Calculated properties

P-for-Si substitution at the (112)[1-10] symmetric tilt grain boundary in WSi2 with the C11b structure, solute on a boundary-plane Si site, areal density one per 0.82 nm²; r2SCAN (remark: not checked against measurements; the solute relaxes over 1 Å off that site); E_seg vs. substitutional solute in bulk WSi2 (E_seg < 0: segregation favored) -0.91 eV